a-InGaZnO4, O atom (bonded to 1 In, 1 Ga and 2 Zn; 3.91 Å from the defect) at interstitial H (charge -1; as a hydroxyl; nearest metals Ga at 2.4 Å, Ga at 2.5 Å, Ga at 2.7 Å, In at 2.8 Å and Ga at 2.9 Å) | LAK on r²SCAN geometries (remark: such values missed their lab check; a learned potential made the glass; it may ionize in a larger cell; metals trap two of the electrons, and in HSE06 such forms are almost never as stable as charge +1) | electric quadrupole coupling constant C_Q of the O-17 nucleus -2.59 MHz